Simulation summary

Formula; Symmetry; System; Functional; Remark; Result
cubic AgF6GaK2; Fm-3m; -; r2SCAN; doubtful: it includes the strain energy of another functional's geometry; formation energy per atom -2.65 eV/atom
monoclinic As3Nb4P(0 1 0) slab; Cm; 6.8 Å film; r2SCAN; -; surface energy 2.15 J/m2
tetragonal Ca2F6Sr; I4/mmm; -; PET-MAD-S 1.6 (machine-learned potential); -; lowest zone-center optical phonon frequency (negative if imaginary) 105.3 cm^-1
monoclinic GePt2Si(0 1 0) slab; P2_1/m; 3.6 Å film; LDA; doubtful: it includes the strain energy of another functional's geometry; surface energy 1.42 J/m2
BiInI2Br4; P1; sheet, 1 layer; LDA; -; valence band maximum below the vacuum level 6.59 eV
monoclinic GeO8Si3; C2; -; PBE; -; "calculated largest energy gap near the Fermi level 4.656 eV; calculated electronic gap between occupied and empty levels 4.656 eV"
cubic Cl3FLi4; Pm-3m; -; AM05; doubtful: it includes the strain energy of another functional's geometry; ΔH_mix relative to LiF (Fm-3m) and LiCl (Fm-3m) 105.6 meV atom⁻¹
β-CdH2O2; -; Ag-on-Cd substitution, 25% Ag; PBE+D3(BJ); -; "net spin magnetic moment per cell 1 Bohr magnetons; largest atomic spin magnetic moment 0.445 Bohr magnetons"
monoclinic O4WZn; C2/c; freestanding sheet, 1 layer; LDA; -; formation energy per atom -2.22 eV/atom
Ni3Sn2Sb2; C2/m; (001) surface, 10.2 Å film; LDA; -; D(E) averaged from about 0.2 eV below to about 0.2 eV above EF 0.469 states/eV per atom
monoclinic HgP4(0 1 0) slab; P2_1/c; 7.8 Å film; r²SCAN+rVV10; -; CBM depth below vacuum 4.46 eV
rhombohedral Pb4Se4SnTe(11-20) slab; R3m; 4.3 Å film; PBE; -; valence band maximum below the vacuum level 4.59 eV
orthorhombic Ga3P2Sb(0 1 0) slab; Imm2; 6.1 Å film; PBEsol; doubtful: it includes the strain energy of another functional's geometry; surface energy 0.84 J/m2
trigonal Al3As2P(11-20) slab; P3m1; 9.9 Å film; vdW-DF-cx; doubtful: it includes the strain energy of another functional's geometry; surface energy 1.01 J/m2
SnGe; P3m1; neutral Sn vacancy (site 1 of 3), 24-atom cell, Ge-rich; MACE-MPA-0 (machine-learned potential); -; defect formation energy 1.38 eV
In3Ga2As5; Cm; -; PBE; doubtful; elastic Debye temperature θD 261.4 K